DFT results

DFT-r2SCAN gives AgGeO(AsO4) (#15) a Pugh ratio (K/G) of 2.96, a v_l of 5.65 km/s, a shear sound velocity of 2.73 km/s, a mean sound velocity v_m of 3.06 km/s, a Debye temperature of 404 K and a minimum lattice thermal conductivity of 1.2 W/mK.

DFT-r2SCAN predicts that Zr6ZnGa (#123) (remark: metallic, and in good metals electrons carry most of the heat) has a Pugh ratio (K/G) of 1.92, a v_l of 4.95 km/s, a shear sound velocity of 2.75 km/s, a mean sound velocity v_m of 3.06 km/s, a Debye temperature of 333 K and a minimum lattice thermal conductivity of 0.78 W/mK.

DFT-r2SCAN predicts that MgTi2O2(PO4)2 (#14) has a Pugh ratio (K/G) of 1.82, a v_l of 7.74 km/s, a shear sound velocity of 4.36 km/s, a mean sound velocity v_m of 4.85 km/s, a Debye temperature of 639 K and a minimum lattice thermal conductivity of 1.8 W/mK.

DFT-r2SCAN predicts that Mo3Zn3C (#227) (remark: metallic, and in good metals electrons carry most of the heat) has a Pugh ratio (K/G) of 1.68, a v_l of 6.65 km/s, a shear sound velocity of 3.83 km/s, a mean sound velocity v_m of 4.25 km/s, a Debye temperature of 539 K and a minimum lattice thermal conductivity of 1.4 W/mK.

DFT-r2SCAN predicts that Mg2PdBi2 (#72) (remark: metallic, and in good metals electrons carry most of the heat) has a Pugh ratio (K/G) of 3.23, a v_l of 3.01 km/s, a shear sound velocity of 1.41 km/s, a mean sound velocity v_m of 1.58 km/s, a Debye temperature of 163 K and a minimum lattice thermal conductivity of 0.39 W/mK.

DFT-r2SCAN gives Ca2Pd3Al (#166) (remark: metallic, and in good metals electrons carry most of the heat) a Pugh ratio (K/G) of 2.49, a v_l of 4.78 km/s, a shear sound velocity of 2.45 km/s, a mean sound velocity v_m of 2.74 km/s, a Debye temperature of 306 K and a minimum lattice thermal conductivity of 0.76 W/mK.

r²SCAN+rVV10 predicts that Tl4GeS4 (Cc) has a Pugh ratio (K/G) of 3.40, a v_l of 2.17 km/s, a shear sound velocity of 1.00 km/s, a mean sound velocity v_m of 1.12 km/s, a Debye temperature of 111 K and a minimum lattice thermal conductivity of 0.26 W/mK.

DFT-r2SCAN predicts that CaCu5Al7 (#44) (remark: metallic, and in good metals electrons carry most of the heat) has a Pugh ratio (K/G) of 1.40, a v_l of 6.70 km/s, a shear sound velocity of 4.05 km/s, a mean sound velocity v_m of 4.47 km/s, a Debye temperature of 543 K and a minimum lattice thermal conductivity of 1.4 W/mK.

DFT-r2SCAN predicts that Ti2RhSn (#123) (remark: metallic, and in good metals electrons carry most of the heat) has a Pugh ratio (K/G) of 2.76, a v_l of 5.32 km/s, a shear sound velocity of 2.63 km/s, a mean sound velocity v_m of 2.95 km/s, a Debye temperature of 344 K and a minimum lattice thermal conductivity of 0.90 W/mK.

r²SCAN+rVV10 predicts that C20H14F4I2N2O4 (P-1) has a Pugh ratio (K/G) of 2.47, a v_l of 2.90 km/s, a shear sound velocity of 1.49 km/s, a mean sound velocity v_m of 1.67 km/s, a Debye temperature of 221 K and a minimum lattice thermal conductivity of 0.65 W/mK.

r²SCAN+rVV10 predicts that NaCaHgSb (#216) has a Pugh ratio (K/G) of 1.48, a v_l of 3.37 km/s, a shear sound velocity of 2.01 km/s, a mean sound velocity v_m of 2.23 km/s, a Debye temperature of 222 K and a minimum lattice thermal conductivity of 0.46 W/mK.

r²SCAN+rVV10 predicts that HgCd2Te3 (#9) has a Pugh ratio (K/G) of 3.18, a v_l of 3.07 km/s, a shear sound velocity of 1.45 km/s, a mean sound velocity v_m of 1.63 km/s, a Debye temperature of 149 K and a minimum lattice thermal conductivity of 0.31 W/mK.

DFT-r2SCAN predicts that defect stannite ZnGa2S4 has a Pugh ratio (K/G) of 1.66, a v_l of 5.03 km/s, a shear sound velocity of 2.90 km/s, a mean sound velocity v_m of 3.22 km/s, a Debye temperature of 349 K and a minimum lattice thermal conductivity of 0.80 W/mK.

DFT-r2SCAN gives Rb2BaTa2O7 (#139) a Pugh ratio (K/G) of 1.85, a v_l of 4.87 km/s, a shear sound velocity of 2.73 km/s, a mean sound velocity v_m of 3.04 km/s, a Debye temperature of 364 K and a minimum lattice thermal conductivity of 0.93 W/mK.

DFT-r2SCAN predicts that AgPtSbS3 (#19) has a Pugh ratio (K/G) of 2.65, a v_l of 2.63 km/s, a shear sound velocity of 1.32 km/s, a mean sound velocity v_m of 1.48 km/s, a Debye temperature of 157 K and a minimum lattice thermal conductivity of 0.37 W/mK.

DFT-r2SCAN gives YAu3Al7 (#167) (remark: metallic, and in good metals electrons carry most of the heat) a Pugh ratio (K/G) of 1.62, a v_l of 5.30 km/s, a shear sound velocity of 3.09 km/s, a mean sound velocity v_m of 3.42 km/s, a Debye temperature of 390 K and a minimum lattice thermal conductivity of 0.93 W/mK.